Computed values

Task: estimate the DFT-HSE06 result for LaBiF8 (space group Cccm).
Answer: calculated band gap 4.13 eV